Simulation summary

- Ba2Au4In2Al (space group I4/mmm): r²SCAN electrons per atom (filled shells, Ba 5p) 6.0, band centre from the Fermi level (filled shells, Ba 5p) -13.94 eV, electrons per atom (filled shells, Au 5d) 9.7, band centre from the Fermi level (filled shells, Au 5d) -4.70 eV, electrons per atom (filled shells, In 5s) 1.5, band centre from the Fermi level (filled shells, In 5s) -5.28 eV
- SrAu2Te2 (space group I4_1/amd): r²SCAN+rVV10 electrons per atom (filled shells, Au 5d) 9.8, band centre from the valence band top (filled shells, Au 5d) -2.93 eV, electrons per atom (filled shells, Te 5s) 1.8, band centre from the valence band top (filled shells, Te 5s) -10.96 eV, electrons per atom (filled shells, Te 5p) 4.9, band centre from the valence band top (filled shells, Te 5p) -2.23 eV
- Hf3Ni4Sb2As2 (space group I-42m): r²SCAN electrons per atom (filled shells, Hf 5d) 3.1, band centre from the valence band top (filled shells, Hf 5d) -2.77 eV, electrons per atom (filled shells, Ni 3d) 8.9, band centre from the valence band top (filled shells, Ni 3d) -2.12 eV, electrons per atom (filled shells, Sb 5s) 1.5, band centre from the valence band top (filled shells, Sb 5s) -10.22 eV
- PdAu4Sn (space group C2/m): r²SCAN electrons per atom (filled shells, Sn 5p) 2.8, band centre from the Fermi level (filled shells, Sn 5p) -4.47 eV
- LaYRhPd (space group F-43m): r²SCAN electrons per atom (filled shells, La 5d) 2.2, band centre from the Fermi level (filled shells, La 5d) -2.61 eV, electrons per atom (filled shells, La 4f) 0.2, band centre from the Fermi level (filled shells, La 4f) -2.24 eV, electrons per atom (filled shells, Y 4d) 1.9, band centre from the Fermi level (filled shells, Y 4d) -2.38 eV
- V5O12 (space group P1): r²SCAN+U electrons per atom (filled shells, V 3d) 2.9, band centre from the valence band top (filled shells, V 3d) -4.49 eV, electrons per atom (filled shells, O 2p) 4.7, band centre from the valence band top (filled shells, O 2p) -3.77 eV
- C15H18NOP (space group P2_1): r²SCAN+rVV10 electrons per atom (filled shells, C 2p) 2.9, band centre from the valence band top (filled shells, C 2p) -5.24 eV, electrons per atom (filled shells, H 1s) 0.7, band centre from the valence band top (filled shells, H 1s) -5.98 eV, electrons per atom (filled shells, P 3p) 3.2, band centre from the valence band top (filled shells, P 3p) -3.30 eV
- AgC5O3NH4S (space group C2): r²SCAN+rVV10 electrons per atom (filled shells, N 2p) 3.6, band centre from the valence band top (filled shells, N 2p) -5.35 eV, electrons per atom (filled shells, H 1s) 0.7, band centre from the valence band top (filled shells, H 1s) -6.61 eV, electrons per atom (filled shells, S 3p) 1.3, band centre from the valence band top (filled shells, S 3p) -6.93 eV